Simulation summary

Task: estimate the HLE16 result for a (001) slab of Sn2CaTe3 (approx. thickness: 13 Å, orientation: {110} (parent cubic basis), substitution: Se for outermost Te).
Answer: VBM depth below vacuum 6.10 eV

Task: estimate the HSE06 result for monoclinic NbInO4 (001) (10.3 Å thin film).
Answer: VBM depth below vacuum 7.82 eV

Q: What does LDA give for the point defect V_{S}⁰ (site 2 of 3) in a sheet of Bi5SbS3Te6 (supercell of 30 atoms) (remark: doubtful: the cells may differ in a second way, such as a distortion that only some of them made, so their differences needn't come from the stated change)?
A: The VBM depth below vacuum is 5.16 eV.

Q: What does TM give for a sheet of Zr2SSe2Te [Cm] (1 layer) (remark: doubtful)?
A: The VBM depth below vacuum is 5.12 eV.

Task: estimate the r2SCAN result for ZnLi2SiS4 (100) [I-4] (11.1 Å thin film).
Answer: VBM depth below vacuum 6.56 eV

Task: estimate the PBEsol result for SnRaLi2Se4 (100) [I-42m] (3.6 Å thin film).
Answer: VBM depth below vacuum 5.74 eV

Q: What does SCAN+rVV10 give for GaInSSe (110) [Pmn2_1] (11.8 Å thin film) (remark: doubtful: the cells may differ in a second way, such as a distortion that only some of them made, so their differences needn't come from the stated change)?
A: The VBM depth below vacuum is 5.66 eV.

Task: estimate the HSE06+D3 result for a two-dimensional crystal of Sn2TeS6 [P-31m] (4 monolayers).
Answer: VBM depth below vacuum 6.34 eV